Computed values

crystal	space group	functional	result
K3FeTe2O9	P-3m1	r2SCAN+U	electric field gradient Vzz at Fe -0.50 ×10²¹ V/m²; EFG asymmetry parameter η at the Fe site 0.22; electric field gradient Vzz at Te 5.42 ×10²¹ V/m²; EFG asymmetry parameter η at the Te site 0.11
Hf3PdZn2	P4mm	r²SCAN	electric field gradient Vzz at Pd -2.97 ×10²¹ V/m²; EFG asymmetry parameter η at the Pd site 0.00; Pd quadrupolar coupling constant CQ (absolute value) 47.5 MHz; highest ν_NQR(Pd) 14.2 MHz
Tl2CdSiSe4	I-42m	r2SCAN+rVV10	electric field gradient Vzz at Tl -9.04 ×10²¹ V/m²; EFG asymmetry parameter η at the Tl site 0.29; electric field gradient Vzz at Cd -6.77 ×10²¹ V/m²; EFG asymmetry parameter η at the Cd site 0.00; electric field gradient Vzz at Si -0.144 ×10²¹ V/m²; EFG asymmetry parameter η at the Si site 0.00
ordered Mg0.8Zn0.2Pt	P4/mmm	r²SCAN	electric field gradient Vzz at Zn -1.85 ×10²¹ V/m²; EFG asymmetry parameter η at the Zn site 0.00; Zn quadrupolar coupling constant CQ (absolute value) 5.46 MHz; highest ν_NQR(Zn) 1.64 MHz
SmZnSn	P6_3/mmc	r²SCAN	electric field gradient Vzz at Zn 1.70 ×10²¹ V/m²; EFG asymmetry parameter η at the Zn site 0.00; Zn quadrupolar coupling constant CQ (absolute value) 5.02 MHz; highest ν_NQR(Zn) 1.51 MHz; electric field gradient Vzz at Sn -4.74 ×10²¹ V/m²; EFG asymmetry parameter η at the Sn site 0.00
Pd7Cu4Ag	C2/m	r²SCAN	electric field gradient Vzz at Ag -2.61 ×10²¹ V/m²; EFG asymmetry parameter η at the Ag site 0.20
Ca2Rh3Sb	R-3m	r²SCAN	electric field gradient Vzz at Sb -6.74 ×10²¹ V/m²; EFG asymmetry parameter η at the Sb site 0.00; Sb quadrupolar coupling constant CQ (absolute value) 88.5 MHz; highest ν_NQR(Sb) 26.6 MHz
bayerite Al(OH)3	P21/c	r2SCAN+rVV10	electric field gradient Vzz at Al -0.41 ×10²¹ V/m²; EFG asymmetry parameter η at the Al site 0.78; Al quadrupolar coupling constant CQ (absolute value) 1.44 MHz; highest ν_NQR(Al) 0.394 MHz
Ba10Bi3Sb3	P-62m	r2SCAN+rVV10	electric field gradient Vzz at Bi 17.5 ×10²¹ V/m²; EFG asymmetry parameter η at the Bi site 0.36; Bi quadrupolar coupling constant CQ (absolute value) 179 MHz; highest ν_NQR(Bi) 29.5 MHz; electric field gradient Vzz at Sb 7.48 ×10²¹ V/m²; EFG asymmetry parameter η at the Sb site 0.31
Ba3Fe2GaO9	P-3m1	r2SCAN+U	electric field gradient Vzz at Fe 0.30 ×10²¹ V/m²; EFG asymmetry parameter η at the Fe site 0.00; electric field gradient Vzz at Ga -0.26 ×10²¹ V/m²; EFG asymmetry parameter η at the Ga site 0.00; Ga quadrupolar coupling constant CQ (absolute value) 1.06 MHz; highest ν_NQR(Ga) 0.531 MHz
BaCuFeCmO5	P4mm	r2SCAN+U	electric field gradient Vzz at Ba 8.49 ×10²¹ V/m²; EFG asymmetry parameter η at the Ba site 0.03; Ba quadrupolar coupling constant CQ (absolute value) 48.4 MHz; highest ν_NQR(Ba) 24.2 MHz; electric field gradient Vzz at Cu -11.3 ×10²¹ V/m²; EFG asymmetry parameter η at the Cu site 0.00
Li3AlSiO5	Pna2_1	r²SCAN	electric field gradient Vzz at Al -1.20 ×10²¹ V/m²; EFG asymmetry parameter η at the Al site 0.35; Al quadrupolar coupling constant CQ (absolute value) 4.26 MHz; highest ν_NQR(Al) 1.25 MHz; electric field gradient Vzz at Si -3.46 ×10²¹ V/m²; EFG asymmetry parameter η at the Si site 0.85
CaMg2Pd2As2	R-3m	r²SCAN	electric field gradient Vzz at Ca 0.46 ×10²¹ V/m²; EFG asymmetry parameter η at the Ca site 0.00; Ca quadrupolar coupling constant CQ (absolute value) 0.450 MHz; highest ν_NQR(Ca) 0.096 MHz; electric field gradient Vzz at Mg 0.95 ×10²¹ V/m²; EFG asymmetry parameter η at the Mg site 0.00
Ti5VPd4	P4/mmm	r²SCAN	electric field gradient Vzz at V 5.24 ×10²¹ V/m²; EFG asymmetry parameter η at the V site 0.00; V quadrupolar coupling constant CQ (absolute value) 6.59 MHz; highest ν_NQR(V) 1.41 MHz
BaZnF4	Pnma	r²SCAN	electric field gradient Vzz at Ba -8.40 ×10²¹ V/m²; EFG asymmetry parameter η at the Ba site 0.90; Ba quadrupolar coupling constant CQ (absolute value) 47.9 MHz; highest ν_NQR(Ba) 27.0 MHz; electric field gradient Vzz at Zn -4.15 ×10²¹ V/m²; EFG asymmetry parameter η at the Zn site 0.94
Cs3AsBr6	P21/c	r2SCAN+rVV10	electric field gradient Vzz at As 0.85 ×10²¹ V/m²; EFG asymmetry parameter η at the As site 0.85; As quadrupolar coupling constant CQ (absolute value) 6.36 MHz; highest ν_NQR(As) 3.55 MHz
LaFeSi	P4/nmm	r²SCAN	electric field gradient Vzz at Si 0.95 ×10²¹ V/m²; EFG asymmetry parameter η at the Si site 0.10
Na4Ag3BaF12	Im-3	r²SCAN	electric field gradient Vzz at Ba 0.00 ×10²¹ V/m²; electric field gradient Vzz at F 10.2 ×10²¹ V/m²; EFG asymmetry parameter η at the F site 0.04
Ti3Te4	P6_3/m	r2SCAN+rVV10	electric field gradient Vzz at Ti -2.13 ×10²¹ V/m²; EFG asymmetry parameter η at the Ti site 0.12; Ti quadrupolar coupling constant CQ (absolute value) 12.7 MHz; highest ν_NQR(Ti) 2.72 MHz
La4AgIn12	Im-3m	r²SCAN	electric field gradient Vzz at La 5.78 ×10²¹ V/m²; EFG asymmetry parameter η at the La site 0.00; La quadrupolar coupling constant CQ (absolute value) 28.8 MHz; highest ν_NQR(La) 6.17 MHz; electric field gradient Vzz at Ag 0.00 ×10²¹ V/m²
LaMgZnIn2	I-4m2	r²SCAN	electric field gradient Vzz at La 7.14 ×10²¹ V/m²; EFG asymmetry parameter η at the La site 0.00; La quadrupolar coupling constant CQ (absolute value) 35.6 MHz; highest ν_NQR(La) 7.62 MHz; electric field gradient Vzz at Mg -1.08 ×10²¹ V/m²; EFG asymmetry parameter η at the Mg site 0.00
MoP	Pnma	r²SCAN	electric field gradient Vzz at Mo 5.50 ×10²¹ V/m²; EFG asymmetry parameter η at the Mo site 0.57; Mo quadrupolar coupling constant CQ (absolute value) 2.92 MHz; highest ν_NQR(Mo) 0.831 MHz; electric field gradient Vzz at P -3.39 ×10²¹ V/m²; EFG asymmetry parameter η at the P site 0.48
SrPdAl11	C2/m	r²SCAN	electric field gradient Vzz at Sr -1.11 ×10²¹ V/m²; EFG asymmetry parameter η at the Sr site 0.76; Sr quadrupolar coupling constant CQ (absolute value) 8.21 MHz; highest ν_NQR(Sr) 1.30 MHz
V4MoMn5	P4/mmm	r²SCAN	electric field gradient Vzz at Mo 0.82 ×10²¹ V/m²; EFG asymmetry parameter η at the Mo site 0.00; Mo quadrupolar coupling constant CQ (absolute value) 0.437 MHz; highest ν_NQR(Mo) 0.131 MHz
Sc3IrGa2Al3	P-62m	r²SCAN	electric field gradient Vzz at Sc 1.49 ×10²¹ V/m²; EFG asymmetry parameter η at the Sc site 0.21; Sc quadrupolar coupling constant CQ (absolute value) 7.92 MHz; highest ν_NQR(Sc) 1.69 MHz; electric field gradient Vzz at Ga -4.52 ×10²¹ V/m²; EFG asymmetry parameter η at the Ga site 0.00
Tl2Ni3PtSe6	P-3m1	r²SCAN	electric field gradient Vzz at Tl -14.2 ×10²¹ V/m²; EFG asymmetry parameter η at the Tl site 0.00; electric field gradient Vzz at Ni -7.60 ×10²¹ V/m²; EFG asymmetry parameter η at the Ni site 0.09; Ni quadrupolar coupling constant CQ (absolute value) 29.8 MHz; highest ν_NQR(Ni) 14.9 MHz
Ti6MnTe2	P-62m	r²SCAN	electric field gradient Vzz at Mn 1.97 ×10²¹ V/m²; EFG asymmetry parameter η at the Mn site 0.00; Mn quadrupolar coupling constant CQ (absolute value) 15.7 MHz; highest ν_NQR(Mn) 4.72 MHz; electric field gradient Vzz at Te -4.07 ×10²¹ V/m²; EFG asymmetry parameter η at the Te site 0.00
AcGeBO5	P3_121	r²SCAN	electric field gradient Vzz at Ac -39.6 ×10²¹ V/m²; EFG asymmetry parameter η at the Ac site 0.37; electric field gradient Vzz at Ge -10.4 ×10²¹ V/m²; EFG asymmetry parameter η at the Ge site 0.93; Ge quadrupolar coupling constant CQ (absolute value) 49.1 MHz; highest ν_NQR(Ge) 7.59 MHz
HfCuBi	I4/mmm	r2SCAN+rVV10	electric field gradient Vzz at Hf 5.60 ×10²¹ V/m²; EFG asymmetry parameter η at the Hf site 0.00; Hf quadrupolar coupling constant CQ (absolute value) 457 MHz; highest ν_NQR(Hf) 97.9 MHz; electric field gradient Vzz at Cu 0.95 ×10²¹ V/m²; EFG asymmetry parameter η at the Cu site 0.00
Ca2PtCu	P2_1/m	r²SCAN	electric field gradient Vzz at Cu -4.13 ×10²¹ V/m²; EFG asymmetry parameter η at the Cu site 0.88; Cu quadrupolar coupling constant CQ (absolute value) 22.0 MHz; highest ν_NQR(Cu) 12.3 MHz
CoCrO4H2	P-3m1	r2SCAN+U	electric field gradient Vzz at Co -0.94 ×10²¹ V/m²; EFG asymmetry parameter η at the Co site 0.22; Co quadrupolar coupling constant CQ (absolute value) 9.53 MHz; highest ν_NQR(Co) 2.03 MHz; electric field gradient Vzz at Cr 0.76 ×10²¹ V/m²; EFG asymmetry parameter η at the Cr site 0.47
TiTaAlC	P6_3mc	r²SCAN	electric field gradient Vzz at Ti 2.19 ×10²¹ V/m²; EFG asymmetry parameter η at the Ti site 0.00; Ti quadrupolar coupling constant CQ (absolute value) 13.1 MHz; highest ν_NQR(Ti) 2.80 MHz; electric field gradient Vzz at Ta 10.3 ×10²¹ V/m²; EFG asymmetry parameter η at the Ta site 0.00